First-principles data

At the rev-vdW-DF2 level, C2 adsorbed on Ru(0001) (remark: this method missed its lab check) shows a formation energy relative to CH₄(g) and H₂(g) of 2.94 eV.

At the optB88-vdW//rev-vdW-DF2 level, Mo(111) with adsorbed MoF₂ (remark: the same calculation in rev-vdW-DF2 missed its lab check) shows a formation energy w.r.t. Mo(s) + HF(g) + H₂(g) of -3.33 eV.